Calculated properties

- iron osmium oxide FeOsO4 (space group P2/c, #13): r²SCAN largest local moment 3.69 μ_B, μ0M 0.37 T, magnitude of the spin polarization at the Fermi level 28 %, FM stabilisation energy against the most favourable competing order 21 meV per magnetic atom
- Br2 F2 K1 V1 (space group P4/mmm, #123): r2SCAN+U+rVV10 formation energy from the elements -2.29 eV per atom
- CsRuO3 (space group Pbcm): r²SCAN volume per atom 19.7 A^3/atom
- lanthanum copper manganese oxide LaCu3Mn4O12 (space group P1, #1): r²SCAN formation energy from the elements -1.87 eV per atom
- gadolinium silver copper iodide GdAgCuI5 (space group C2, #5): r²SCAN net magnetic moment μ 0.88 μ_B/atom
- sodium rhodium gallium arsenide NaRh2GaAs (space group I4mm, #107): r2SCAN+rVV10 net magnetic moment μ 0.00 μ_B/atom
- Ni1 O9 P3 (space group P1, #1): r2SCAN fit to orders spin-wave bandwidth (total-energy mapping method) 14 meV, Curie–Weiss temperature ΘCW from exchange parameters fitted to magnetic orderings 13 K, Dsw (energy-mapping method) 23 meV Å²
- potassium cobalt sulfide KCo4S4 (space group Cmmm, #65): r²SCAN density 3.60 g/cc, E_hull (compound itself excluded from the hull) 61 meV per atom, E_coh per atom 4.09 eV per atom, density of states at the Fermi energy 0.19 per eV per atom